amorphous SiO2 with 4.1 OH per nm², band of the antisymmetric Si-O stretch of OH bonded to Si (mixed with the bend of OH bonded to Si; one mode per cell) at the reacting site after the step O-H* + SiMe3Cl → O-SiMe3* + HCl, 1.5 nm² cell
functional: DFT-PBEsol
remark: not checked against measurements; one small patch, and a learned potential made the glass; the product may have lower forms; rough, from few k-points
infrared intensity (per cell, summed over both in-plane directions): 180 km/mol

H-terminated Si(100)-(2×1) (one H per dimer atom), band of the rock of CH3 bonded to C (mixed with the N-C stretch of CH3 bonded to N; the higher in wavenumber of 2 such; one mode per cell) at the reacting site after the step Si-H* + Hf(NEtMe)4 → Si-Hf(NEtMe)3* + HNEtMe, 1.2 nm² cell
functional: rev-vdW-DF2
remark: not checked against measurements; the product may have lower forms
infrared intensity (per cell, field normal to the surface): 1.8 km/mol

amorphous InGaZnO₄ slab bearing 6.9 OH per square nanometer of surface, band of the O-H stretch of hydrogen-bonded OH bonded to Ga and In (one mode per cell) at the reacting site before the step O-H* + O-MoO2Cl* → (O)2MoO2* + HCl (earlier: MoO2Cl2 binds at O-H and loses Cl as HCl), 1.2 nm² cell
functional: DFT-PBEsol
remark: not checked against measurements; one small patch, and a learned potential made the glass
infrared intensity (per cell, field normal to the surface): 110 km/mol